DFT results

| Crystal | Space group | Functional | Lowest optical phonon at the zone centre (negative if imaginary) [cm⁻¹] |
|---|---|---|---|
| HfWC | P3m1 | PBEsol | 118.4 |
| CoCu | P-6m2 | PBEsol | 125.9 |
| WMoGeSi3 | Amm2 | PET-OMat-S (machine-learned potential) | 168.3 |
| Li4Ag2InBi | R3m | PBEsol | 45.79 |
| In2PBr | Pmn21 | PET-OMAD-S (machine-learned potential) | 34.48 |
| HfZrN | Pmn2_1 | PBE | 32.19 |
| MoRuN2 | P63/mmc | PET-OMAD-S (machine-learned potential) | 80.71 |
| In5P3As2 | R3m | PBEsol | 32.68 |
| AuCu2Sn | Cmcm | PET-OMAD-S (machine-learned potential) | 55.79 |
| MoSi3C4 | P3m1 | PBEsol | 113.1 |
| ordered ThSi0.5Ge0.5 | Pmc2_1 | PBEsol | 69.71 |
| TiSiN2O | Cc | MACE-MPA-0 (machine-learned potential) | 102.2 |
| CoNiCu2 | I-4m2 | SevenNet-0 (machine-learned potential) | 141.7 |
| Ni2AlAs | Pmn2_1 | PET-OMat-S (machine-learned potential) | 115.2 |
| PdNiAl3 | P3m1 | PET-OMat-S (machine-learned potential) | 158.9 |
| Ba2PtAuAs2 | P-6m2 | PBE | 45.63 |